DFT results

CCSD(T)//ωB97X-D3(BJ) run on the gas-phase ion-pair formation e⁻ + InH2(OH) → InH2⁺ + OH⁻ + e⁻ (remark: not checked against measurements) finished: 0 K thermochemical limit for the reaction = 8.89 eV
CCSD(T)//ωB97X-D3(BJ) run on dissociative (e,2e) reaction of gas-phase VF3 leading to neutral VF2 and the F⁺ ion (remark: not checked against measurements) finished: 0 K thermochemical limit for the reaction = 22.56 eV
CCSD(T)//ωB97X-D3(BJ) run on gas-phase ion-pair process e⁻ + NbO(NH2)2 → NbO(NH2)⁺ + NH2⁻ + e⁻ (remark: not checked against measurements; some of this molecule's thresholds have a large triples correction) finished: 0 K thermochemical limit for the reaction = 10.66 eV
B2GP-PLYP-D3(BJ)//ωB97X-D3(BJ) run on gas-phase ion-pair formation e⁻ + SiH2(thf) → SiH2⁻ + THF⁺ + e⁻, thf: tetrahydrofuran (remark: not checked against measurements) finished: 0 K thermochemical limit for the reaction = 9.26 eV
PBE0-D3(BJ)//ωB97X-D3(BJ) run on gas-phase dissociative electron attachment e⁻ + SnMe2(iPr) → SnMe2 + iPr⁻ (remark: not checked against measurements) finished: 0 K thermochemical limit for the reaction = 1.73 eV
B2GP-PLYP-D3(BJ)//ωB97X-D3(BJ) run on gas-phase dissociative electron attachment e⁻ + CF2=CFCH=CH2 → C2F3 + C2H3⁻, parent molecule: 1,1,2-trifluoro-1,3-butadiene (remark: not checked against measurements) finished: 0 K thermochemical limit for the reaction = 4.75 eV
ωB97M-V//ωB97X-D3(BJ) run on the gas-phase dissociative ionization e⁻ + CF2Br2 → CF2Br + Br⁺ + 2 e⁻ finished: 0 K thermochemical limit for the reaction = 14.42 eV
PBE0-D3(BJ)//ωB97X-D3(BJ) run on reaction NbF5(PH3)(g) + e⁻ → NbF4(PH3)⁺(g) + F(g) + 2e⁻ (remark: not checked against measurements) finished: 0 K thermochemical limit for the reaction = 12.46 eV
PBE0-D3(BJ)//ωB97X-D3(BJ) run on gas-phase dissociative electron attachment e⁻ + AlCl(OSiMe3) → AlCl + OSiMe3⁻ (remark: not checked against measurements) finished: 0 K thermochemical limit for the reaction = 0.91 eV
PBE0-D3(BJ)//ωB97X-D3(BJ) run on H⁻ production by DEA to gas-phase AlH2(OSiH3) with AlH(OSiH3) as the neutral fragment (remark: not checked against measurements) finished: 0 K thermochemical limit for the reaction = 2.79 eV
r2SCAN-D4//ωB97X-D3(BJ) run on reaction ZrBr4(g) + e⁻ → ZrBr3⁺(g) + Br(g) + 2e⁻ (remark: not checked against measurements) finished: 0 K thermochemical limit for the reaction = 11.87 eV
CCSD(T)//ωB97X-D3(BJ) run on gas-phase ion-pair formation e⁻ + BH2(OtBu) → BH(OtBu)⁺ + H⁻ + e⁻ (remark: not checked against measurements) finished: 0 K thermochemical limit for the reaction = 9.45 eV
CCSD(T)//ωB97X-D3(BJ) run on gas-phase dissociative electron attachment e⁻ + WO2Me → WO2⁻ + CH3 (remark: not checked against measurements; some of this molecule's thresholds have a large triples correction; spin-contaminated) finished: 0 K thermochemical limit for the reaction = 1.20 eV
r2SCAN-D4//ωB97X-D3(BJ) run on DEA reaction of an isolated Sb(NH2) molecule yielding Sb⁻ and neutral NH2 (remark: not checked against measurements; a ground state's spin is unsure) finished: 0 K thermochemical limit for the reaction = 1.22 eV
CCSD(T)//ωB97X-D3(BJ) run on electron-impact ion-pair formation from gas-phase AlOCl2 giving AlOCl⁺ and Cl⁻ (remark: not checked against measurements) finished: 0 K thermochemical limit for the reaction = 9.68 eV
ωB97M-V//ωB97X-D3(BJ) run on F⁻ production by DEA to gas-phase TeF5 with TeF4 as the neutral fragment (remark: not checked against measurements) finished: 0 K thermochemical limit for the reaction = -1.67 eV